Calculated properties

Hf₂BaAs₂ [No. 139]
functional: r2SCAN meta-GGA
formation energy per atom: -1.0 eV per atom

Co₂IrTi₃ [No. 123]
functional: r2SCAN meta-GGA
remark: doubtful
polycrystalline shear modulus in the Voigt-Reuss-Hill approximation: 90.24 GPa
Hill Young's modulus E_H: 233.3 GPa
elastic stiffness constant C11: 290.2 GPa
elastic stiffness constant C12: 137.0 GPa
elastic stiffness constant C13: 130.6 GPa
elastic stiffness constant C33: 311.0 GPa

half-Heusler PbPtZr
functional: PET-OMat-S (machine-learned potential)
remark: without LO-TO splitting
highest Γ-point phonon frequency: 167 cm^-1

Sn₈PtHg₃ [No. 221]
functional: r2SCAN meta-GGA
mean atomic volume: 28 Å³/atom

Ni₅Mo [No. 65], P = 4 GPa
functional: r2SCAN meta-GGA
calculated band gap: 0.0 eV

Sr4BiTeSBr [I-4m2]
functional: r2SCAN meta-GGA
mean atomic volume: 35 Å³/atom

YSeCl [No. 216]
functional: SevenNet-0+D3(BJ) (machine-learned potential)
formation energy per atom: -2.1 eV per atom

BaNa₂SiTe₄ [No. 121]
functional: r2SCAN meta-GGA
CBM effective mass: 0.39 m0

YPtGe3 [I4mm]
functional: r2SCAN meta-GGA
phonon-limited basal-plane resistivity at 300 K: 29.52 μΩ-cm
phonon-limited electrical resistivity ρ_c at 300 K: 82.62 μΩ-cm
λ: 0.685
mean free path of electrons at 300 K: 5.526 nm

ordered SrCaMgSb₁.₅As₀.₅ [No. 8]
functional: MACE-MPA-0 (machine-learned potential)
formation energy per atom: -0.9 eV per atom

ordered MgLaAgSi₁.₅Ge₀.₅ [No. 5]
functional: DFT (PBEsol)
bulk modulus: 82 GPa

BeO [No. 223], P = 10 GPa
functional: PBE0
calculated minimum vertical band gap: 8.019 eV
lab value: BeO (P63mc) at ambient pressure: band gap 10.6 eV

Cu2Al2SeSTe2 [C2], -1.5% uniaxial strain along [010]
functional: r2SCAN meta-GGA
lattice parameter a: 12.76 Å
cell length b: 5.676 Å
cell parameter along the c axis: 5.785 Å
ρ_calc: 4.853 g/cm^3
mean nearest-neighbour (NN) spacing: 2.388 Å
distance from tellurium to the closest atom in its first coordination shell: 2.562 Å

InNaK₂I₄ [No. 10], +1.5% [010] uniaxial strain
functional: r2SCAN meta-GGA
mean atomic volume: 42 Å³/atom

SnTi₂O₆ [No. 162]
functional: DFT (PBEsol)
mean atomic volume: 11 Å³/atom

ordered Mg₀.₅Zn₀.₅La [No. 123]
functional: vdW-DF2
formation energy per atom: -0.3 eV per atom

Ge₃Si₁₁ [No. 160]
functional: r2SCAN meta-GGA
calculated band gap: 0.7 eV

Ba2ScBiO6 [R-3], +2% biaxial strain in the (0001) plane, other dimensions held
functional: DFT (PBEsol)
strain-induced change in total energy: 11.22 meV/atom
average of the two in-plane principal stresses (tension taken as positive): 5.912 GPa

SnIn [No. 70]
functional: HISS
calculated band gap: 0.0 eV
lab value: SnIn (phase not stated): band gap 0 eV (a metal, no gap)

CoCuAl2 [P4/mmm]
functional: LDA+SOC
net magnetization: 0.0 μB per atom

Mo₂WNb [No. 123]
functional: r2SCAN meta-GGA
Debye temperature (elastic): 408.2 K

ordered HgS₀.₂₅Se₀.₂₅Te₀.₅ [No. 156]
functional: PET-MAD-S 1.6 (machine-learned potential)
elastic stiffness constant C44: 9.86 GPa
polycrystalline Poisson's ratio ν (Hill average): 0.374
polycrystalline longitudinal sound velocity: 2.742 km/s
v_t (polycrystal): 1.231 km/s
Debye temperature (elastic): 130.7 K

AgRhMg₄ [No. 123]
functional: PET-OMAD-S (machine-learned potential)
lowest q = 0 optical phonon frequency ν_opt (minus sign if imaginary): 62.81 cm^-1

AlYCO [No. 186]
functional: r2SCAN meta-GGA
directional harmonic mean hole mass ⟨1/m_h*⟩⁻¹: 0.626 m0

GaAu₂BS₄ [No. 82]
functional: r2SCAN meta-GGA
calculated band gap: 0.9 eV

GaAl5N3P3 [P3m1]
functional: HSEsol
calculated minimum vertical band gap: 0.157 eV

Ge3Se5O [P1]
functional: DFT (PBEsol)
directional harmonic mean hole mass ⟨1/m_h*⟩⁻¹: 0.876 m0
polycrystalline shear modulus in the Voigt-Reuss-Hill approximation: 15.03 GPa
Hill Young's modulus E_H: 37.53 GPa
highest phonon frequency at q = 0 for the cell used in the calculation: 725.4 cm^-1
ΔH_mix relative to GeO₂ (P3121) and GeSe₂ (P3121): 38.52 meV/atom
polycrystalline Poisson's ratio ν (Hill average): 0.249

ordered Hg₀.₂₅Cd₀.₇₅S₀.₅Se₀.₅ [No. 160]
functional: r²SCAN+rVV10
mean atomic volume: 21 Å³/atom

CdBa₂Sb₂ [No. 36]
functional: PBEsol+D3(BJ)
formation energy per atom: -0.9 eV per atom

IrTaGe [No. 216], (110) in-plane biaxial strain of +2%, no out-of-plane cell relaxation
functional: r2SCAN meta-GGA
remark: without LO-TO splitting
highest Γ-point phonon frequency: 197 cm^-1

Al₃PdZr₂ [No. 166], -1.5% [1-100] uniaxial strain
functional: HSE06 hybrid DFT
lowest q = 0 optical phonon frequency ν_opt (minus sign if imaginary): 120.8 cm^-1

CaLa2TiO6 [R-3]
functional: r²SCAN+rVV10
formation energy per atom: -3.6 eV per atom